Calculated properties

Calculations on IrTaO₄ (#109) with r²SCAN+rVV10, averaged at 300 K yield a mean hole mass of 1.30 mₑ.

With r²SCAN, averaged at 300 K, over all directions, we obtain for ilmenite-type potassium metaantimonate a mean hole mass of 8.36 mₑ.

Calculations on Al₂Si₂O₇ (#15) with r²SCAN+rVV10, averaged at 300 K yield a mean hole mass of 4.29 mₑ.

Calculations on Al2GeSe (I-42d) with r²SCAN, averaged at 300 K, over all directions yield a mean hole mass of 0.56 mₑ.

Calculations on monoclinic sodium antimony disulfide with r²SCAN, averaged at 300 K, over all directions yield a mean hole mass of 0.40 mₑ.

Calculations on PbB₂Se₄ (#97) with r²SCAN, averaged at 300 K, over all directions yield a mean hole mass of 0.54 mₑ.

Calculations on YZnAsO (#129) with r²SCAN+rVV10, averaged at 300 K yield a mean hole mass of 0.40 mₑ.

Calculations on ScInS₃ (#141) with r²SCAN+rVV10, without spin-orbit coupling, averaged at 300 K, over all directions yield a mean hole mass of 2.90 mₑ.

With r²SCAN+rVV10, averaged at 300 K, we obtain for zinc blende GeSi a mean hole mass of 0.25 mₑ.

Calculations on Ca₃Al₂O₆ (tricalcium aluminate) (#166) with r²SCAN+rVV10, averaged at 300 K yield a mean hole mass of 2.14 mₑ.

With r²SCAN+rVV10, averaged at 300 K, we obtain for ZnBeO2 (I-42d) a mean hole mass of 1.92 mₑ.

With r²SCAN+rVV10, averaged at 300 K, we obtain for Zn2Si2AsP3 (C2) a mean hole mass of 0.40 mₑ.

Calculations on Mg₃ZnSe₄ (#215) with r²SCAN+rVV10, without spin-orbit coupling, averaged at 300 K, over all directions yield a mean hole mass of 1.13 mₑ.

Calculations on clinopyroxene magnesium metagermanate (#15) with r²SCAN, averaged at 300 K, over all directions yield a mean hole mass of 2.19 mₑ.

With r²SCAN+rVV10, averaged at 300 K, we obtain for CaInO2Cl (C2/m) a mean hole mass of 5.71 mₑ.

With r²SCAN+rVV10, averaged at 300 K, we obtain for CdBe₂Te₃ (#43) a mean hole mass of 0.51 mₑ.

With r²SCAN, without spin-orbit coupling, averaged at 300 K, over all directions, we obtain for Cs₁₆Ag₈LaSc₇Br₄₈ (#225) a mean hole mass of 0.94 mₑ.

Calculations on Li2CdGeS4 (Pmn21) with r²SCAN+rVV10, averaged at 300 K yield a mean hole mass of 1.55 mₑ.

With r²SCAN+rVV10, without spin-orbit coupling, averaged at 300 K, over all directions, we obtain for Ca₂V₃O₈ (#12) a mean hole mass of 4.97 mₑ.

Calculations on layered lithium niobite with r²SCAN, averaged at 300 K, over all directions yield a mean hole mass of 0.72 mₑ.

With a calculation of effective masses (r²SCAN on HSE06's structure, without spin-orbit coupling), we obtain for Mg2GaSbN4 (Pmn21) a mean hole mass of 1.74 mₑ, a hole mass in the lightest direction of 0.77 mₑ, a hole mass in the heaviest direction of 8.63 mₑ, a density-of-states mass of the holes of 3.68 mₑ, a holes' distance to the next band at their edge of 0.03 eV and a holes' least distance to the next band, among the states near their edge of 0.02 eV.

Calculations on Li₂TcI₆ (#148) with r²SCAN+rVV10, without spin-orbit coupling, averaged at 300 K, over all directions yield a mean hole mass of 1.35 mₑ.

Calculations on pyroxene-type BiGaO₃ with r²SCAN+rVV10, without spin-orbit coupling, averaged at 300 K, over all directions yield a mean hole mass of 1.60 mₑ.

Calculations on ZnGeAsP (#24) with r²SCAN+rVV10, without spin-orbit coupling, averaged at 300 K, over all directions yield a mean hole mass of 0.36 mₑ.

With r²SCAN, averaged at 300 K, over all directions, we obtain for Cu₃Ta₇O₁₉ (#176) a mean hole mass of 3.90 mₑ.

Calculations on TiSnO4 (Cmmm) with a calculation of effective masses (r²SCAN on HSE06's structure, without spin-orbit coupling) yield a mean hole mass of 1.72 mₑ, a hole mass in the lightest direction of 1.54 mₑ, a hole mass in the heaviest direction of 2.13 mₑ, a density-of-states mass of the holes of 1.69 mₑ, a holes' distance to the next band at their edge of 0.70 eV and a holes' least distance to the next band, among the states near their edge of 0.54 eV.

With r²SCAN+rVV10, without spin-orbit coupling, averaged at 300 K, over all directions, we obtain for rhombohedral manganese bismuth selenide a mean hole mass of 0.53 mₑ.

With r²SCAN+rVV10, averaged at 300 K, we obtain for MgZrO3 (R3c) a mean hole mass of 5.26 mₑ.

Calculations on wurtz-stannite AgCd₂GaS₄ with r²SCAN+rVV10, averaged at 300 K yield a mean hole mass of 1.09 mₑ.

Calculations on ilmenite sodium bismuthate with r²SCAN+rVV10, without spin-orbit coupling, averaged at 300 K, over all directions yield a mean hole mass of 11.49 mₑ.

With a calculation of effective masses (r²SCAN on HSE06's structure, without spin-orbit coupling), we obtain for zinc-blende BeSe (F-43m) a mean hole mass of 0.55 mₑ, a hole mass in the lightest direction of 0.55 mₑ, a hole mass in the heaviest direction of 0.55 mₑ, a density-of-states mass of the holes of 1.88 mₑ, a holes' distance to the next band at their edge of 0.00 eV and a holes' least distance to the next band, among the states near their edge of 0.00 eV.

With r²SCAN, averaged at 300 K, over all directions, we obtain for Ba₅Sb₂O₂ (#12) a mean hole mass of 2.12 mₑ.